Simulation summary

cubic Y2O3 (space group Ia-3), Co on Y's site, charge +2, spin 3, on the Y site with 6 O at a mean 2.28 Å, about C1 symmetry, nucleus: O with 3 Y at 2.25 to 2.35 Å, 2.85 Å from the atom with the most spin
functional: hybrid DFT (HSE06)
remark: a lower, rearranged state exists
local p-channel spin population (PAW-sphere projection): 0.657 electrons

amorphous InZnO_x (In/Zn = 1/5), Zn atom (bonded to 4 O; 2.71 Å from the defect) at an O vacancy with one H 2.6 Å away (charge +1; as H on metal; the missing O was bonded to 1 In and 3 Zn; the metals nearest to the vacant site are Zn at 2.4 Å, Zn at 2.6 Å, Zn at 2.7 Å, In at 2.9 Å and Zn at 3.1 Å)
functional: DFT (r2SCAN)
remark: such values missed their lab check; a learned potential made the glass; includes a lasting rearrangement of the glass
C_Q(⁶⁷Zn): -33.8 MHz
quadrupole asymmetry parameter η: 0.77

the aqueous cleavage of the Zn-O bond of Zn(OH)(H2O)2-OIn(OH)2(H2O) (a cluster model of an oxide of In, Ga, Zn or Sn, such as IGZO or ITO) by HF2⁻, 3 further explicit waters, etchant at 1 mol/L, a path on which the metal first binds the new group
functional: ωB97M-V/SMD//B3LYP-D4
remark: this method missed its lab check; the metal has fewer neighbors than in many solids, so may react far more easily than its film; the metal may hold too few waters; ωB97M-V's barriers on metals are below measured ones; forms with a further bridge, which can be much lower, were left out
Gibbs free energy barrier at 25 °C (largest rise from the reactants or any preceding minimum, including off-path minima): 30.3 kJ/mol
per-bond log10 TST rate (rate in s⁻¹) for 1 M etchant at T = 25 °C: 7.5

one Ga atom on free-standing monolayer 1H-WS2 with O in place of one S of the upper face
functional: RPBE on r²SCAN+rVV10 geometries
remark: not checked against measurements
crossing barrier from the upper face to the lower face, with the landed adatom as initial state: 5.86 eV
activation energy for passing through the sheet from below, starting from the landing site: 5.65 eV